Q: What does r2SCAN give for the 3C polytype of SiC (F-43m) in which gallium substitutes for 0.926% of the silicon atoms (4.5×10²⁰ dopants per cm³) (periodic array of neutral dopants, at the undoped r2SCAN lattice, site symmetry -43m) (remark: not checked against measurements)?
A: The average Ga nearest-neighbor distance is 2.000 angstrom, the Ga off-centering distance is 0.00 angstrom and the mean bond distance between the atom to be replaced and its first neighbours in the perfect host crystal is 1.887 angstrom.

Task: estimate the r2SCAN result for In2O3 (Ia-3) doped with gallium to 4.8×10²⁰ cm⁻³ (1.56% of the indium sites) (periodic array of neutral dopants, site beside 6 O, at the undoped r2SCAN lattice, site symmetry -3) (remark: not checked against measurements; another form is close in energy, and other methods may prefer it).
Answer: average Ga nearest-neighbor distance 2.049 angstrom, Ga off-centering distance 0.00 angstrom, mean bond distance between the atom to be replaced and its first neighbours in the perfect host crystal 2.183 angstrom, average linear lattice strain if the cell were allowed to relax -0.134 %, lattice strain Δa/a_0 normalised by the number of dopant atoms per unit volume -2.80 Å3 and theoretical energy gap change attributable purely to doping-induced lattice strain 0.023 eV